Computed values

1. hydroxylated monoclinic HfO2(-111), with 2.3 terminal OH and 2.3 bridging OH per nm², band of the O-H stretch of hydrogen-bonded OH bonded to two Hf (the higher in wavenumber of 2 such; one mode per cell) at the reacting site after the step O-H* + MoOCl4 → O-MoOCl3* + HCl, 1.3 nm² cell: GGA-PBEsol (remark: not checked against measurements; other bonds also changed, which the equation doesn't show; the product may have lower forms) IR intensity per cell with the field normal to the surface 21 km/mol
2. amorphous Si3N4 with 4.3 NH2 and 4.3 NH per nm², band of the scissor of NH2 bonded to Si (4 modes per cell) at the reacting site before the step N-H* + SiMe3(NMe2) → N-SiMe3* + HNMe2, 1.2 nm² cell: r²SCAN+rVV10 (remark: not checked against measurements; one small patch, and a learned potential made the glass) IR intensity per cell with the field normal to the surface 97 km/mol
3. amorphous SiO2 with 4.1 OH per nm², band of the rock of CH3 bonded to N (the 3rd highest in wavenumber of 4 such; 2 modes per cell) at the reacting site after the step O-H* + SiMe2(NMe2)2 → O-SiMe(NMe2)2* + CH4, 1.5 nm² cell: rev-vdW-DF2 (remark: not checked against measurements; one small patch, and a learned potential made the glass; the product may have lower forms) IR intensity per cell with the field normal to the surface 33 km/mol
4. otherwise hydrogen-covered silicon (110) face, band of the bend of SiH bonded to Ge and two Si (2 modes per cell) beside the reacting site before the step PH3(g) → PH2* + H* (at two bonded surface atoms (bare Ge and bare Ge)), 1.3 nm² cell: GGA-PBEsol (remark: not checked against measurements) IR intensity per cell with the field normal to the surface 1.1 km/mol
5. H/Si$_{0.5}$Ge$_{0.5}$(100)-(2×1) with two H per dimer (one on each atom), band of the antisymmetric deformation of CH3 bonded to C (mixed with the scissor of CH2 bonded to C and N; antisymmetric deformation of CH3 bonded to N; 8 modes per cell) at the reacting site after the step Si-H* + Hf(NEtMe)4 → Si-Hf(NEtMe)3* + HNEtMe, 1.2 nm² cell: GGA-PBEsol (remark: not checked against measurements; one random arrangement of the alloy; the product may have lower forms) IR intensity per cell with the field normal to the surface 9.5 km/mol
6. clean Mo(110) surface, band of the skeletal bend at CH bonded to two C and three Mo (the 5th highest in wavenumber of 5 such; one mode per cell) at the reacting site after the step Pt(MeCp)Me3 → Pt(MeCp)Me2* + Me*, 1.1 nm² cell: rev-vdW-DF2 (remark: not checked against measurements; other bonds also changed, which the equation doesn't show; the product may have lower forms) IR intensity per cell with the field normal to the surface 0.0 km/mol
7. (NH$_2$ + H)/AlN(10$\bar{1}$0) at full coverage (one NH$_2$ atop each surface Al, one H atop each surface N), band of the N-H stretch of NH bonded to Al and Hf (one mode per cell) at the reacting site after the step N-H* + N-Hf(NH2)3* → (N)2Hf(NH2)2* + NH3 (earlier: HfCl4 binds at N-H and loses Cl as HCl, then NH3 replaces the grafted group's Cl with NH2, releasing HCl (three times)), 0.9 nm² cell: GGA-PBEsol (remark: not checked against measurements; the product may have lower forms) IR intensity per cell with the field normal to the surface 0.3 km/mol
8. (OH + H)/GaAs(110) at full coverage (one OH atop each surface Ga, one H atop each surface As), band of the bend of OH bonded to Ga (4 modes per cell) at the reacting site before the step O-H* + SiMe3(NMe2) → O-SiMe3* + HNMe2, 1.4 nm² cell: rev-vdW-DF2 (remark: not checked against measurements) IR intensity per cell with the field normal to the surface 61 km/mol
9. clean Ru(0001) surface, band of the rock of CH2 bonded to C and two Ru (mixed with the twist of CH2 bonded to C and two Ru; wag of CH2 bonded to C and two Ru; the 2nd highest in wavenumber of 3 such; one mode per cell) at the reacting site after the step Et* → CH2=CH2* + H* (earlier: Et is adsorbed alone), 1.0 nm² cell: rev-vdW-DF2 (remark: not checked against measurements; the product may have lower forms) IR intensity per cell with the field normal to the surface 0.0 km/mol
10. amorphous InGaZnO4 with 6.9 OH per nm², band of the antisymmetric C-H stretch of CH3 bonded to Al (2 modes per cell) at the reacting site before the step O-AlMe(OiPr)* + H2O → O-Al(OH)(OiPr)* + CH4 (earlier: AlMe2(OiPr) monomer binds at O-H and loses Me as CH4), 1.2 nm² cell: rev-vdW-DF2 (remark: not checked against measurements; one small patch, and a learned potential made the glass) IR intensity per cell with the field normal to the surface 0.8 km/mol
11. amorphous Si$_2$N$_2$O slab bearing 1.7 NH$_2$, 3.4 OH and 3.4 NH per square nanometer of surface, band of the Si-N stretch of NH2 bonded to Si (2 modes per cell), 1.2 nm² cell: rev-vdW-DF2 (remark: not checked against measurements; one small patch, and a learned potential made the glass) IR intensity per cell with the field normal to the surface 63 km/mol
12. clean Ir(111) surface, band of the antisymmetric N-C stretch of CH3 bonded to N (mixed with the rock of CH3 bonded to N; the higher in wavenumber of 2 such; one mode per cell) at the reacting site before the step SiMe3* → SiMe2* + Me* (earlier: SiMe3(NMe2) dissociates at its bond to NMe2), 1.0 nm² cell: GGA-PBEsol (remark: not checked against measurements) IR intensity per cell with the field normal to the surface 0.0 km/mol
13. clean Cu(111) surface, band of the antisymmetric Mo-O stretch of O bonded to Cu and Mo (one mode per cell) at the reacting site after the step MoO2Cl2 → MoO2Cl* + Cl*, 0.9 nm² cell: rev-vdW-DF2 (remark: not checked against measurements; the product may have lower forms) IR intensity per cell with the field normal to the surface 0.1 km/mol
14. bare C-type (bixbyite) In$_2$O$_3$(111), band of the Hf-O stretch of O bonded to Hf and two In (one mode per cell) at the reacting site after the step HfCl4 → HfCl3* + Cl*, 1.8 nm² cell: rev-vdW-DF2 (remark: not checked against measurements; the product may have lower forms) IR intensity per cell with the field normal to the surface 100 km/mol
15. clean W(110) surface, band of the W-O stretch of O bonded to Mo and W (mixed with the Mo-O stretch of O bonded to Mo and W; one mode per cell) at the reacting site after the step MoO2Cl2 → MoO2Cl* + Cl*, 1.1 nm² cell: r²SCAN+rVV10 (remark: not checked against measurements; the product may have lower forms) IR intensity per cell with the field normal to the surface 11 km/mol
16. (NH$_2$ + H)/GaN(10$\bar{1}$0) at full coverage (one NH$_2$ atop each surface Ga, one H atop each surface N), band of the Ga-N stretch of NH2 bonded to Ga (2 modes per cell) at the reacting site before the step N-H* + SiMe3(NMe2) → N-SiMe3* + HNMe2, 1.0 nm² cell: rev-vdW-DF2 (remark: not checked against measurements) IR intensity per cell with the field normal to the surface 26 km/mol